DFT results

ordered Ge0.125Si0.875 [#121], -1.5% (001) biaxial strain
functional: PBE
strain energy: 4.896 meV atom⁻¹
average of the two in-plane principal stresses (tension taken as positive): -2.538 GPa

MgScAlO4 [#160], +1.5% biaxial strain parallel to (0001), zero out-of-plane strain
functional: PBE
strain energy: 5.473 meV atom⁻¹
average of the two in-plane principal stresses (tension taken as positive): 5.400 GPa

ilmenite-type MgSiO3, +3% (0001) biaxial strain
functional: rigid-ion Morse (force field)
strain energy: 22.01 meV atom⁻¹
average of the two in-plane principal stresses (tension taken as positive): 11.60 GPa

GeSi2O6 [#5], +3% (001) biaxial strain
functional: PBEsol
strain energy: 4.235 meV atom⁻¹
average of the two in-plane principal stresses (tension taken as positive): 2.022 GPa

Pd3Ni3GeSi2 [#174], +1.6% (0001) biaxial strain
functional: PET-OMat-S (machine-learned potential)
strain energy: 3.091 meV atom⁻¹
average of the two in-plane principal stresses (tension taken as positive): 2.280 GPa

WMo2Re2S10, two-dimensional crystal, in-plane εxx = εyy = +2.4%
functional: PBE
strain energy: 15.35 meV atom⁻¹
average in-plane stress σ2D (+ tensile, − compressive): 3.343 N/m

NiAl6 [#166], -3.6% biaxial strain parallel to (0001), zero out-of-plane strain
functional: SevenNet-l3i5 (machine-learned potential)
strain energy: 28.52 meV atom⁻¹
average of the two in-plane principal stresses (tension taken as positive): -9.433 GPa

NbGeSb [P4/nmm], -1.5% uniaxial strain along [110]
functional: SevenNet-0 (machine-learned potential)
strain energy: 2.565 meV atom⁻¹
applied uniaxial stress (σ > 0 for tension): -2.816 GPa

ordered NbAs0.5P0.5 [#44], +1.6% biaxial strain parallel to (001), zero out-of-plane strain
functional: vdW-DF-C09
strain energy: 11.79 meV atom⁻¹
average of the two in-plane principal stresses (tension taken as positive): 6.799 GPa

ordered Ge0.5Si2.5N4 [#82], +1.5% (001) biaxial strain
functional: SevenNet-l3i5 (machine-learned potential)
strain energy: 4.844 meV atom⁻¹
average of the two in-plane principal stresses (tension taken as positive): 5.152 GPa

shandite-type Pd3Pb2S2, uniaxial strain ∥ [11-20]: -2%
functional: PBEsol
strain energy: 1.491 meV atom⁻¹
applied uniaxial stress (σ > 0 for tension): -1.224 GPa

Ti5C2N3 [#166], -1% (0001) biaxial strain
functional: MACE-MPA-0 (machine-learned potential)
strain energy: 3.317 meV atom⁻¹
average of the two in-plane principal stresses (tension taken as positive): -5.471 GPa

Sn2Sb2Se5 [#8], +1.6% (001) biaxial strain
functional: PET-OMat-S (machine-learned potential)
strain energy: 3.233 meV atom⁻¹
average of the two in-plane principal stresses (tension taken as positive): 1.071 GPa

IrCo3Si4 [#146], uniaxial strain ∥ [0001]: +2%
functional: GFN1-xTB (tight binding)
strain energy: 2.299 meV atom⁻¹
applied uniaxial stress (σ > 0 for tension): 2.899 GPa

TiSiS2 [#25], uniaxial strain ∥ [100]: +0.5%
functional: LDA
remark: doubtful: it includes the strain energy of another functional's geometry
strain energy: 0.437 meV atom⁻¹

PbSb2O6-type SrSb2O6 [P-31m], +1.5% biaxial strain in the (0001) plane
functional: PBE+D3(BJ)
strain energy: 5.252 meV atom⁻¹
average of the two in-plane principal stresses (tension taken as positive): 3.663 GPa

rutile NiF2, +1.2% (001) biaxial strain
functional: PET-OMat-S (machine-learned potential)
strain energy: 1.742 meV atom⁻¹
average of the two in-plane principal stresses (tension taken as positive): 1.991 GPa

Sn5Ge [#22], -3% (001) biaxial strain
functional: PET-OMAD-S (machine-learned potential)
strain energy: 12.40 meV atom⁻¹
average of the two in-plane principal stresses (tension taken as positive): -2.691 GPa

h-BN [P63/mmc], +2.4% uniaxial strain along [11-20], other dimensions held
functional: rev-vdW-DF2
strain energy: 13.44 meV atom⁻¹
applied uniaxial stress (σ > 0 for tension): 19.70 GPa

LaPt5 [P6/mmm], +1.6% uniaxial strain along [1-100]
functional: optB88-vdW
strain energy: 2.682 meV atom⁻¹
applied uniaxial stress (σ > 0 for tension): 2.709 GPa

Sr2AlNbO6 [P4/mmm], -3% biaxial strain in the (100) plane, other dimensions held
functional: r²SCAN
strain energy: 32.44 meV atom⁻¹
average of the two in-plane principal stresses (tension taken as positive): -15.63 GPa

ordered Al1.5Ga0.5O3 [#146], +2% biaxial strain parallel to (0001), zero out-of-plane strain
functional: PET-OMat-S (machine-learned potential)
strain energy: 12.41 meV atom⁻¹
average of the two in-plane principal stresses (tension taken as positive): 10.48 GPa

Mg2CrMoO8 [#38], -2.25% strain along the [100] axis, no transverse cell relaxation
functional: LDA+U
strain energy: 1.963 meV atom⁻¹
applied uniaxial stress (σ > 0 for tension): -2.346 GPa

ordered Si0.5Ge0.5 [#156], strained +2.25% in shear between [1-100] and [0001]
functional: Tersoff (force field)
strain energy: 1.722 meV atom⁻¹
shearing stress: 1.150 GPa

Zr2NiZnGe2 [#71], -1.6% (010) biaxial strain
functional: PET-MAD-S 1.6 (machine-learned potential)
strain energy: 6.771 meV atom⁻¹
average of the two in-plane principal stresses (tension taken as positive): -4.161 GPa

IrCuAl2 [#67], +2.4% biaxial strain parallel to (010), zero out-of-plane strain
functional: PET-OMAD-S (machine-learned potential)
strain energy: 18.86 meV atom⁻¹
average of the two in-plane principal stresses (tension taken as positive): 8.934 GPa

ordered ZnTe0.75S0.25 [#8], uniaxial strain ∥ [010]: +3%
functional: CHGNet 0.3.0 (machine-learned potential)
strain energy: 2.348 meV atom⁻¹
applied uniaxial stress (σ > 0 for tension): 0.928 GPa

Sn2Ge3Si3 [Cm], -0.8% uniaxial strain along [001]
functional: MACE-MPA-0 (machine-learned potential)
strain energy: 0.327 meV atom⁻¹
applied uniaxial stress (σ > 0 for tension): -0.533 GPa

ordered W0.5Mo0.5Se2 [#51], +3% (100) biaxial strain
functional: GFN1-xTB (tight binding)
strain energy: 18.29 meV atom⁻¹
average of the two in-plane principal stresses (tension taken as positive): 4.794 GPa

ordered In0.375Ga0.625Te0.375Se0.625 [#156], +3% biaxial strain parallel to (0001), zero out-of-plane strain
functional: PET-OMat-S+D3(BJ) (machine-learned potential)
strain energy: 13.67 meV atom⁻¹
average of the two in-plane principal stresses (tension taken as positive): 2.403 GPa

Hf2TiSiO8 [I-4m2], -2.4% uniaxial strain along [110]
functional: AM05
strain energy: 3.288 meV atom⁻¹
applied uniaxial stress (σ > 0 for tension): -3.591 GPa

Pb2SnGe [P-4m2], -1% uniaxial strain along [110]
functional: PET-OMAD-S (machine-learned potential)
strain energy: 0.243 meV atom⁻¹
applied uniaxial stress (σ > 0 for tension): -0.235 GPa